Computed values

When neutral V_Nb (5-fold site) in Nb2AlScO8 [No. 8] (36-atom cell, from the pure elements) is calculated with r2SCAN+D3(BJ) (remark: doubtful: it includes the strain energy of another functional's geometry), the formation energy is 17.84 eV.
We ran r2SCAN+rVV10 on Cu5RuTi6(010) [No. 35] (19.6 Å film) and found that its density of states within about 0.2 eV of the Fermi level is 0.749 states/eV per atom.
When PtNb4Ta5(110) [No. 123] (9.3 Å film) is calculated with r2SCAN+SOC, the work function is 4.65 eV.
We ran r2SCAN meta-GGA on Cu2Pt2Y [No. 139] and found that its density of states within about 0.4 eV of the Fermi level is 0.320 states/eV per atom.